Calculated properties

[r2SCAN with HSE06 band edges] film of ZrB2 on Cd2SeTe(001) (remark: this method failed a lab check: a barrier's change between two contacts on one III–V crystal; this method failed a lab check: a barrier's change between two nitrides or other such compounds on Si or Ge): electron barrier = 0.14 eV, hole barrier = 0.95 eV